Calculations on WTiNiO6 [P42nm] (element: O) with r2SCAN+U yield a surface oxygen vacancy formation energy of 0.73 eV.
Calculations on melilite CoSr2Ge2O7 with r2SCAN+U yield a surface oxygen vacancy formation energy of 3.07 eV.